According to r2SCAN meta-GGA, CaFeNiP$_2$ (I$\bar{4}$m2) has a shear modulus of 62 GPa and a Young's modulus of 144 GPa.
At the a learned potential, on a structure that the potential relaxed and DFT didn't level, Zr$_3$Mn$_2$RuO (F$\bar{4}$3m) shows a volume by a learned potential, on a structure that it relaxed and DFT didn't of 15.13 Å³ per atom, a formation energy by a learned potential, on a structure that it relaxed and DFT didn't of -1.057 eV per atom and an energy above rivals by a learned potential, on a structure that it relaxed and DFT didn't of 61 meV per atom.
According to r2SCAN+rVV10, MgZrSnO$_4$ (I4/mmm) has a net moment of 0.00 μB/atom.
According to r2SCAN meta-GGA, Ca$_2$Fe$_3$RuSi$_4$ (P1) has a shear modulus of 65 GPa and a Young's modulus of 162 GPa.
According to PBEsol+DMFT at 600 K with a fixed double counting, paramagnetic, TiTaMn$_4$ (F$\bar{4}$3m) (double counting: fixed, bands: pbesol, kelvin: 600) has a paramagnet's gap by DMFT of 0.0 eV, a mass enhancement by DMFT of 1.82, an electronic heat capacity coefficient γ by DMFT, per formula unit of 53.2 mJ/(mol K²), a paramagnet's largest lasting local moment along one axis by DMFT of 0.86 μB and a largest instantaneous local moment along one axis by DMFT of 2.20 μB.
At the DFT (PBEsol) level, SrLaFeTiBN$_3$ (P4/nmm) (remark: the magnetic order is undecided) shows a largest atomic moment of 1.33 μB, a magnetisation of 0.12 T, a size of the spin polarisation at Fermi level of 28 % and a lead of parallel spins over the best other order of 0.0 meV per magnetic atom.
According to r2SCAN meta-GGA, Sr2AuTl (Fm-3m) has a volume of 30.4 Å³/atom.
According to r2SCAN+rVV10, Rb$_2$PaTiTe$_6$ (Fm$\bar{3}$m) has a net moment of 0.00 μB/atom.
According to r2SCAN+U, La2FeVO6 (P-1) has an energy of formation of -3.03 eV/atom.
At the r2SCAN meta-GGA level, Fe$_2$OsAl (Imma) shows a volume of 13.0 Å³/atom.
At the r2SCAN meta-GGA level, ScGa2AlO6 (R3) shows a volume of 9.8 Å³/atom.
At the r2SCAN+U level, Cs$_2$NiCoO$_4$ (C2) shows a density of 5.13 g/cm³ and an energy above competing phases of 107 meV/atom.
According to r2SCAN+U, ScB3O6 (P63/mmc) has a net moment of 0.00 μB/atom.
According to r2SCAN meta-GGA, ZrTi$_2$CdC$_2$ (P6$_3$/mmc) has a volume of 14.5 Å³/atom.
According to r2SCAN meta-GGA, PtCrTe$_2$ (C2/m) has an energy of formation of -0.28 eV/atom.
At the r2SCAN+rVV10 level, nickel ditelluride (Pa$\bar{3}$) shows an energy of formation of -0.18 eV/atom. Experiment gives NiTe2 (P-3m1) a formation enthalpy of -21 kcal/mol (298 K).